Calculated properties

compound, symmetry, system, functional, remark, "E_site at d = 0.9 Å from the fault center (cation-face side, cubic layer) [eV]", "segregation energy E_seg (negative if favorable) in locally cubic stacking, 1.6 Å from the fault center on the anion-face side [eV]"
SiC, "P63mc, #186", "one Al atom replacing one C atom at the (3,1)-type single Shockley SF on (0001), 4H polytype, Zhdanov numbers counted towards the Si face, charge -1, relative to its cubic site in the bulk on the polar fault's lower-energy side", HSE06 on r²SCAN geometries (VASP), not checked against measurements; uncertain by about 0.005 eV from the potential step across the fault, -0.099, 0.005